NiMg₅O₆ [C2/m, #12], neutral oxygen vacancy (V_O) (site 1 of 2), 36-atom host supercell / DD-r²SCANH (remark: doubtful) / calculated largest spacing between adjacent energy levels near the Fermi level 3.588 eV
TlK₂Br₃(001) surface [Immm, #71], slab thickness = 13.9 Å / GGA-PBEsol / surface energy σ 0.23 J/m2
MnUBa₂S₂O₄ [I4/mmm, #139] / optB88-vdW+U (remark: doubtful: it includes the strain energy of another functional's geometry) / alloy formation enthalpy from the Fm-3m parent compounds Ba₂UMnO₆ and Ba₂UMnS₆ 23.15 meV/atom
Ca2Zn3In [Cm] / LDA / near-Fermi-level density of states (DOS, window half-width ≈ 0.4 eV) 0.498 states/eV per atom
Sc2InGa4AlAs8 [Pm] / PET-OMat-S (machine-learned potential) / cell volume per atom 25.9 Å³ per atom
IrSc₆As₂(10-10) surface [P-62m, #189], slab thickness = 19.0 Å / HSE12s / WF 3.01 eV
calcium zirconium oxide(010) surface [Cmcm, #63], slab thickness = 5.2 Å / r²SCAN / calculated band gap 2.26 eV
Bi₄As₂Se₃ [P-3m1, #164], silicon atom occupying an arsenic lattice site (Si_As), 1 of 8 replaced / HSE06+D3(BJ) / calculated largest spacing between adjacent energy levels near the Fermi level 0.500 eV / calculated gap between the highest occupied and lowest unoccupied levels 0.000 eV